According to r²SCAN, Zr5Ga2Sn (space group I4/mcm) has a cell volume per atom of 21.3 Å3/atom.
According to r²SCAN, La3ZnAl (space group Cmcm) has a lanthanum 5d density of states at the Fermi energy per eV per lanthanum atom of 0.72, a lanthanum 4f density of states at the Fermi energy per eV per lanthanum atom of 0.10, a zinc 3d density of states at the Fermi energy per eV per zinc atom of 0.009 and an aluminum 3p density of states at the Fermi energy per eV per aluminum atom of 0.38.
According to r²SCAN, Ta<sub>2</sub>V<sub>3</sub>W<sub>6</sub> (space group C2/m, monoclinic) has a magnetic moment of 0.07 μB per atom.
According to r2SCAN+rVV10, Ce<sub>2</sub>NiSiI<sub>2</sub> (space group P3m1, trigonal) has a m<sub>e</sub>* of 5.70 m0.
At the r²SCAN level, Hf2Pd8P (space group Immm) shows a Re(ε) at 633 nm of 13 and an imaginary permittivity ε″ at 633 nm of 18.
According to r2SCAN+rVV10, AgIn<sub>3</sub>Bi<sub>2</sub> (space group Cmcm, orthorhombic) has a normalized first moment of the occupied Bi 6s projected density of states about E<sub>F</sub> of -10.76 eV, an occupation n_6p per Bi atom of 3.1 and a normalized first moment of the occupied Bi 6p projected density of states about E<sub>F</sub> of -2.98 eV.
According to r2SCAN+rVV10, C17H15NO4S (space group P-1) has an average net Bader charge per C atom of 0.11 e, an average net Bader charge per H atom of 0.07 e, an average net Bader charge per O atom of -1.29 e, an average net Bader charge per N atom of -1.48 e and an average net Bader charge per S atom of 3.78 e.
At the r²SCAN level, Ca<sub>2</sub>MgCu<sub>3</sub> (space group R-3m, rhombohedral) shows a calcium 3d density of states at the Fermi energy per eV per calcium atom of 0.61 and a copper 3d density of states at the Fermi energy per eV per copper atom of 0.070.